Simulation summary

At the dielectric-dependent PBE0 level, a film of a-Hf₀.₆Nb₀.₄O₁.₆N₀.₄ on GaN (remark: a learned potential made the glass) shows a calculated E_g,ins of 3.888 eV.
According to dielectric-dependent PBE0, amorphous Al0.8Y0.2O1.5 on GaN (remark: a learned potential made the glass) has a calculated E_g,ins of 6.893 eV.
At the dielectric-dependent PBE0 level, a film of a-Zn₀.₈Mg₀.₂O on GaN (remark: a learned potential made the glass) shows a calculated E_g,ins of 3.300 eV.
At the dielectric-dependent PBE0 level, amorphous Nb0.7Si0.3O1.43N0.61 on InP (remark: a learned potential made the glass; this method failed its lab check) shows a calculated E_g,ins of 4.128 eV.
According to dielectric-dependent PBE0, a film of a-Ti₀.₇Al₀.₃O₁.₁₃N₀.₄₈ on GaN (remark: a learned potential made the glass) has a calculated E_g,ins of 3.465 eV.
At the dielectric-dependent PBE0 level, a film of a-Y₀.₇B₀.₃O₁.₅ on 4H-SiC (remark: a learned potential made the glass) shows a calculated E_g,ins of 6.491 eV.
According to dielectric-dependent PBE0, a film of a-Ga₀.₇Ta₀.₃O₁.₈ on GaN (remark: a learned potential made the glass) has a calculated E_g,ins of 5.653 eV.
According to dielectric-dependent PBE0, a film of a-Nb₀.₇Ta₀.₃O₂.₅ on 1L-WS₂ (remark: a learned potential made the glass; this method failed its lab check) has a calculated E_g,ins of 5.249 eV.